Computed values

According to r²SCAN+rVV10, a film of Im-3m W(110) on Fddd TiSi$_{2}$(001), fit 2 has an interfacial work of separation of 4.84 J/m2, a shortest nearest-neighbor distance across the interface of 2.45 angstrom and a CPD of 1.33 eV.
At the r²SCAN+rVV10 level, a film of R-3c Al$_{2}$O$_{3}$(01-12) on Pca2$_{1}$ HfO$_{2}$(110) shows an interfacial work of separation of 2.02 J/m2, a shortest nearest-neighbor distance across the interface of 1.81 angstrom and a dipole-induced potential shift at the interface of 0.765 eV.